Computed values

A substitutional Mg dopant (Mg_{Si}) in Si (charge 0, C3v but nearly Td symmetry, atom: the defect's Mg, with 4 Si as neighbours) was studied in HSE06 at r2SCAN's lattice, where its largest wavenumber from the one-atom partial Hessian (rest of the 64-site supercell frozen, one k-point) equals 302 cm-1.
C on O's site in alpha-quartz SiO2 in P3221 (charge 0, C1 symmetry, atom: the defect's C, with 2 Si as neighbours) was studied in HSE06 at r2SCAN's lattice, where its largest wavenumber from the one-atom partial Hessian (rest of the lattice frozen) equals 1014 cm-1.
The vacancy-N pair (V_{Si}–N_{C}) in 4H-SiC (4H polytype, charge -3, Cs symmetry, atom: the defect's N, with 3 Si as neighbours) was studied in RPBE at r2SCAN's lattice, where its largest wavenumber from the one-atom partial Hessian (rest of the lattice frozen) equals 760 cm-1.